Relaxed structures from a DFT study of an O vacancy holding one H in amorphous In-Si-Zn oxide (In:Si:Zn = 3:1:2)

They can include metastable forms and reference structures, such as a clean host or a free molecule. Learned potentials proposed many of the starting structures, and made any amorphous part.

A periodic cell (HIn30O84Si10Zn20, charge +1), relaxed in r2SCAN:
145
Lattice="12.2445 0 0 0 12.2445 0 0 0 12.2445" pbc="T T T"
O 8.394 1.36 0.061
O 6.133 6.997 0.191
O 11.259 0.851 0.29
Zn 0.902 5.065 0.272
O 3.518 7.083 0.282
O 0.595 10.974 0.535
Si 2.121 7.804 0.692
In 7.162 8.877 0.809
Zn 9.319 12.079 0.909
O 5.563 12.242 0.915
In 3.533 0.715 1.004
O 0.092 3.4 0.992
In 7.738 3.164 1.13
O 8.132 5.209 1.051
O 3.916 4.51 1.418
O 1.147 6.671 1.392
O 10.535 7.937 1.561
O 5.343 9.626 1.589
O 8.081 10.736 1.686
In 5.022 6.293 1.78
O 2.304 8.963 1.821
Zn 1.448 10.704 2.239
O 6.218 2.401 2.347
In 9.047 6.485 2.337
O 2.675 1.993 2.489
O 10.46 11.63 2.55
Zn 0.906 2.671 2.568
O 7.946 8.312 2.748
In 6.324 11.375 2.657
O 3.32 11.545 2.656
O 10.802 5.547 2.887
In 9.618 9.682 2.945
In 12.089 7.22 2.981
O 8.719 3.216 3.1
In 4.361 3.278 3.127
O 11.446 1.81 3.235
In 3.91 9.395 3.19
O 5.636 4.968 3.455
O 4.901 7.53 3.518
O 0.755 11.978 3.507
Si 11.441 0.226 3.571
Zn 7.402 1.969 3.872
In 10.652 3.715 3.865
O 0.595 3.992 3.921
O 11.31 8.92 3.982
Zn 7.376 4.505 4.102
O 8.187 6.174 4.211
In 2.578 0.692 4.263
O 3.082 4.82 4.275
Zn 6.672 8.222 4.328
O 5.649 10.143 4.316
O 7.16 0.161 4.396
O 4.443 1.775 4.622
O 1.059 6.574 4.598
O 2.362 9.46 4.564
Si 1.554 4.991 4.739
Zn 4.533 6.043 4.776
O 10.886 12.111 5.061
O 9.058 10.071 5.212
Zn 8.907 12.021 5.179
H 10.83 6.084 5.391
O 7.373 3.228 5.608
In 9.234 7.001 5.732
In 11.18 10.063 5.824
O 3.319 11.6 5.847
In 5.502 11.559 5.826
O 10.507 3.428 5.921
O 1.686 1.759 5.972
Zn 5.595 2.692 5.953
Si 2.441 10.176 5.977
O 7.339 7.987 6.174
O 1.186 4.74 6.335
In 0.04 6.775 6.527
O 0.933 10.563 6.527
O 4.988 6.195 6.607
O 4.097 3.664 6.81
O 10.687 8.232 6.805
O 8.983 0.672 6.924
In 0.051 2.852 6.868
Zn 8.108 9.606 6.941
O 5.414 1.016 7.043
O 3.243 9.291 7.084
In 3.343 1.663 7.237
In 8.751 3.73 7.202
O 8.619 5.898 7.441
O 6.74 10.888 7.502
Si 4.649 4.965 7.626
Zn 6.755 6.617 7.633
O 11.601 1.096 7.871
O 1.549 7.19 7.934
O 10.725 10.99 7.898
Si 10.18 0.313 7.99
In 7.215 0.61 8.188
Zn 1.888 5.279 8.171
O 6.108 4.64 8.254
O 11.439 6.055 8.299
In 0.683 11.656 8.378
O 7.557 2.527 8.727
O 10.062 3.339 8.725
In 9.834 7.295 8.714
Si 3.269 9.486 8.704
O 2.222 0.742 8.795
O 0.867 3.693 8.787
O 8.702 9.133 8.812
O 3.677 5.381 8.862
O 4.186 10.812 8.925
O 1.74 9.867 9.23
O 4.118 2.279 9.323
O 9.362 0.367 9.423
Zn 6.019 10.59 9.38
O 3.784 8.286 9.614
O 6.58 6.909 9.675
In 0.814 7.755 9.747
In 5.894 3.281 9.836
In 11.284 4.643 9.788
Zn 10.168 10.292 9.83
Zn 3.989 0.296 9.893
O 6.118 0.311 10.021
In 2.149 2.623 10.044
O 11.124 8.536 10.045
Zn 7.478 8.567 10.174
In 9.091 2.331 10.325
O 12.217 11.52 10.361
O 9.594 5.982 10.45
In 4.628 6.727 10.61
O 10.964 3.005 11.144
O 0.01 6.098 11.092
O 6.36 9.862 11.134
O 7.532 3.642 11.198
O 4.991 4.699 11.243
Zn 1.758 10.466 11.208
In 7.676 5.855 11.347
O 1.167 1.68 11.545
O 2.397 4.279 11.466
O 1.472 8.499 11.614
O 3.342 11.586 11.587
Zn 6.74 0.528 11.788
In 10.611 7.453 11.782
O 8.541 8.012 11.759
O 10.216 10.854 11.81
Si 11.66 11.612 11.879
O 4.145 2.349 12.074
Si 12.021 2.252 12.118
Si 3.839 3.939 12.146
Zn 4.827 10.505 12.189

A periodic cell (HIn30O84Si10Zn20, charge +1), relaxed in HSE06:
145
Lattice="12.2445 0 0 0 12.2445 0 0 0 12.2445" pbc="T T T"
O 8.392 1.378 0.07
Zn 0.909 5.081 0.25
O 6.142 6.972 0.226
O 11.249 0.872 0.261
O 3.52 7.098 0.299
O 0.605 11.022 0.524
Si 2.127 7.821 0.714
In 7.17 8.862 0.813
Zn 9.341 12.082 0.897
In 3.598 0.717 1.048
O 0.11 3.399 0.969
O 8.201 5.2 1.027
O 5.605 12.241 0.954
In 7.757 3.177 1.132
O 3.912 4.517 1.417
O 1.144 6.687 1.391
O 10.545 7.89 1.535
O 5.37 9.627 1.605
O 8.11 10.724 1.677
In 5 6.296 1.794
O 2.319 8.974 1.841
Zn 1.46 10.727 2.224
O 6.221 2.458 2.335
In 9.051 6.481 2.338
O 2.685 1.988 2.497
O 10.478 11.625 2.547
Zn 0.904 2.664 2.55
O 7.977 8.322 2.735
In 6.375 11.337 2.669
O 3.328 11.548 2.67
O 10.781 5.546 2.933
In 9.631 9.687 2.946
In 12.071 7.208 2.974
O 8.717 3.231 3.106
In 4.355 3.294 3.128
O 11.441 1.802 3.232
In 3.925 9.41 3.205
O 5.61 4.98 3.463
O 4.901 7.539 3.516
O 0.771 11.994 3.506
Si 11.454 0.221 3.568
Zn 7.381 1.979 3.857
In 10.649 3.697 3.869
O 0.587 3.98 3.914
O 11.318 8.928 3.954
Zn 7.363 4.518 4.099
O 8.135 6.213 4.193
In 2.596 0.696 4.271
O 3.054 4.838 4.267
Zn 6.696 8.176 4.316
O 5.661 10.155 4.32
O 7.179 0.164 4.379
O 4.452 1.794 4.608
O 1.012 6.563 4.603
O 2.4 9.443 4.594
Si 1.528 4.989 4.733
Zn 4.497 6.06 4.777
O 10.903 12.093 5.053
O 9.075 10.074 5.21
Zn 8.921 12.019 5.19
H 10.78 6.081 5.361
O 7.376 3.239 5.605
In 9.209 6.966 5.739
In 11.188 10.052 5.812
In 5.516 11.554 5.827
O 10.521 3.409 5.919
O 3.335 11.593 5.851
O 1.706 1.755 5.978
Zn 5.6 2.693 5.96
Si 2.453 10.176 5.996
O 7.345 7.98 6.18
O 1.174 4.735 6.325
In 0.006 6.759 6.523
O 0.941 10.562 6.533
O 4.96 6.187 6.61
O 4.095 3.649 6.815
O 10.682 8.224 6.78
O 8.988 0.673 6.93
In 0.065 2.844 6.857
Zn 8.116 9.598 6.942
O 5.414 1.004 7.035
O 3.243 9.298 7.115
In 3.354 1.659 7.24
In 8.77 3.722 7.192
O 8.586 5.874 7.431
O 6.757 10.904 7.502
Si 4.621 4.961 7.627
Zn 6.734 6.598 7.638
O 11.608 1.092 7.858
O 10.723 10.999 7.909
Si 10.183 0.323 7.998
O 1.458 7.182 7.963
In 7.22 0.625 8.186
Zn 1.857 5.288 8.165
O 11.342 5.964 8.205
O 6.074 4.651 8.261
In 0.691 11.671 8.37
O 7.534 2.538 8.722
O 10.042 3.323 8.731
In 9.844 7.279 8.696
Si 3.262 9.471 8.733
O 2.247 0.733 8.781
O 0.853 3.686 8.775
O 8.711 9.097 8.813
O 3.642 5.365 8.851
O 4.2 10.765 8.995
O 1.742 9.88 9.248
O 4.122 2.278 9.342
O 9.36 0.4 9.42
Zn 6.048 10.606 9.388
O 3.702 8.226 9.625
O 6.562 6.9 9.703
In 5.884 3.302 9.831
In 11.27 4.64 9.763
In 0.851 7.797 9.789
Zn 10.205 10.271 9.818
Zn 3.993 0.291 9.906
O 6.136 0.306 10.023
In 2.155 2.645 10.019
O 11.134 8.504 10.037
Zn 7.497 8.543 10.188
In 9.067 2.348 10.323
O 12.228 11.521 10.345
O 9.587 5.99 10.434
In 4.63 6.726 10.633
O 0.013 6.099 11.055
O 6.37 9.839 11.136
O 10.904 3.059 11.171
O 7.51 3.648 11.197
O 4.971 4.7 11.24
Zn 1.776 10.505 11.22
O 1.098 1.71 11.446
In 7.681 5.851 11.353
O 2.4 4.265 11.468
O 1.484 8.528 11.644
O 3.37 11.606 11.626
Zn 6.744 0.542 11.796
In 10.605 7.425 11.763
O 8.542 7.99 11.775
O 10.237 10.868 11.789
Si 11.671 11.639 11.857
O 4.146 2.347 12.1
Si 11.992 2.281 12.084
Si 3.837 3.932 12.152
Zn 4.859 10.512 12.202
